We ran r²SCAN+rVV10 on initially bare 4H-SiC(11-20) after adsorption of 11.2 HCl per nm² (1.07 nm² cell) (remark: a rebuilt layer, which a real surface needn't reach; from a provisional projection) and found that its mean ICOHP per H-C bond, added H with 1 C neighbors is -8.41 eV and its mean hydrogen–carbon bond order (ICOBI) for added hydrogen bound to 1 C is 0.88.